4H-SiC, silver in an interstitial position (Ag_i), total spin moment of 1 μB in the +2 charge state and 0 μB in the +1 charge state, with a metastable structure in the +1 charge state by r²SCAN -> mass-weighted displacement ΔQ between charge states +2 and +1 0.71 amu^½ Å, ΔR_max between charge states +2 and +1 0.06 angstrom
monoclinic HfO2, substitutional iron impurity at the hafnium site (Fe_Hf), overall spin moment 5 μB when the defect charge is +1, 4 μB when it is 0 by DD-r2SCAN (remark: the spin is unsure) -> mass-weighted displacement ΔQ between charge states +1 and 0 3.43 amu^½ Å, ΔR_max between charge states +1 and 0 0.22 angstrom
low quartz (SiO2), substitutional platinum impurity at the silicon site (Pt_Si), overall spin moment 1 μB when the defect charge is +1, 2 μB when it is 0 by r²SCAN (remark: the spin is unsure) -> mass-weighted displacement ΔQ between charge states +1 and 0 3.69 amu^½ Å, ΔR_max between charge states +1 and 0 0.33 angstrom
H_i in the interfacial region of HfO2 on Si(001), 7.9 Å into the Si from interface 2, the lower (001) face of Si against HfO2, bonded to 2 Si at charge +1, bonded to 1 Si at charge -1 by HSE06 (remark: one site in one model; its depth differs with its charge; this method missed its lab check; includes rebonding) -> mass-weighted displacement ΔQ between charge states +1 and -1 8.2 amu^½ Å
rutile TiO2 (P42/mnm), substitutional silver impurity at the titanium site (Ag_Ti), overall spin moment 1 μB when the defect charge is -2, 0 μB when it is -3 by r²SCAN (remark: depends on the cell's size) -> mass-weighted displacement ΔQ between charge states -2 and -3 1.57 amu^½ Å, ΔR_max between charge states -2 and -3 0.15 angstrom
wurtzite AlN (P63mc), substitutional ruthenium impurity at the aluminum site (Ru_Al), overall spin moment 0 μB when the defect charge is +1, 1 μB when it is 0 by r²SCAN -> mass-weighted displacement ΔQ between charge states +1 and 0 1.21 amu^½ Å, ΔR_max between charge states +1 and 0 0.15 angstrom
diamond cubic Si, substitutional boron adjacent to nickel in an interstitial position (B_Si–Ni_i), overall spin moment 1 μB when the defect charge is 0, 0 μB when it is -1 by r²SCAN -> mass-weighted displacement ΔQ between charge states 0 and -1 5.29 amu^½ Å, ΔR_max between charge states 0 and -1 0.66 angstrom
monoclinic ZrO2, substitutional sulfur impurity at the oxygen site (S_O), oxygen site having 3 zirconium neighbours, mean distance 2.09 Å, excess of spin-up over spin-down worth 1 μB at charge +5 and 0 μB at charge +4, charge +4 relaxed to a metastable form by r²SCAN (remark: it has rearranged away from the named sites; one charge is never the lowest (negative U); an unsure charge correction; one charge would lose its carrier to a band) -> mass-weighted displacement ΔQ between charge states +5 and +4 2.19 amu^½ Å, ΔR_max between charge states +5 and +4 0.13 angstrom
vacant O site near the interface of (001)-oriented monoclinic HfO2 on amorphous SiO2, a-SiO2 side, 1.9 Å from interface 2, site with 2 Si nearest neighbors by HSE06 (remark: one site in one model; a metastable level; a nearby site is lower; a lower state of another sort isn't counted; this method missed its lab check; includes rebonding) -> mass-weighted displacement ΔQ between charge states +2 and +1 18.1 amu^½ Å
β-Ga2O3 (C2/m), vacancy of O next to interstitial H, on the O site with 3 Ga neighbours at a mean 1.91 Å, net spin 1 μB at charge +2 and 0 μB at charge +1, in a metastable form at charge +2 by HSE06 (remark: one charge is never the lowest (negative U); the pair isn't bound at some charges) -> mass-weighted displacement ΔQ between charge states +2 and +1 2.47 amu^½ Å, ΔR_max between charge states +2 and +1 0.27 angstrom
β-Si3N4 (P63/m), silicon-on-nitrogen antisite adjacent to a nitrogen vacancy defect (Si_N–Vac_N), at N sites with 3 Si neighbors (average 1.73 Å) and 3 Si neighbors (average 1.74 Å), spin moment 1 μB in the +1 charge state and 0 μB in the 0 charge state, with the +1 charge state in a metastable structure by HISS -> mass-weighted displacement ΔQ between charge states +1 and 0 1.79 amu^½ Å, ΔR_max between charge states +1 and 0 0.17 angstrom
wurtzite GaN (P63mc), vacancy of Ga next to interstitial H, net spin 2 μB at charge 0 and 1 μB at charge -1 by r²SCAN (remark: the spin is unsure) -> mass-weighted displacement ΔQ between charge states 0 and -1 1.54 amu^½ Å, ΔR_max between charge states 0 and -1 0.08 angstrom